Simulation summary

Compound, Space group, Case, Theory, Distance between the Ti-Al neighbours that the load stretches most (at 17.5% shear strain) [Å], Distance between the Ti-Al neighbours that the load stretches most (at 21% shear strain) [Å], Distance between the Ti-Al neighbours that the load stretches most (at 22.8% shear strain) [Å], Distance between the Ti-Al neighbours that the load stretches most (at 23.6% shear strain) [Å], Distance between the Ti-Al neighbours that the load stretches most (at 24.1% shear strain) [Å]
TiAl3, I4/mmm, "D022 structure, in shear on (001) along [010], other stresses relaxed", r2SCAN, 3.212, 3.297, 3.343, 3.368, 3.385